Simulation summary

compound; space group; system; theory; zero phonon line (hole capture at charge -1) [eV]; relaxation energy (hole capture at charge -1) [eV]; mean phonon energy (hole capture at charge -1) [meV]; classical barrier to nonradiative capture (hole capture at charge -1) [eV]; emission peak if radiative (hole capture at charge -1) [eV]; emission width at 300 K (hole capture at charge -1) [eV]
AuAlTe2; Ibam, #72; Te antisite on the Al site; r2SCAN+rVV10 with HSE06 band edges; 0.89; 0.21; 13; 0.55; 0.68; 0.25